Simulation summary

an InGaS3(0 1 0) slab (space group Cm) (thickness t = 5.8 Å) was studied in PBEsol, where its electron affinity equals 4.35 eV.

The (11-20) surface of Al3PAs2 (space group P3m1) (9.9 Å film) was studied in r2SCAN+D3(BJ), where its electron affinity equals 4.48 eV.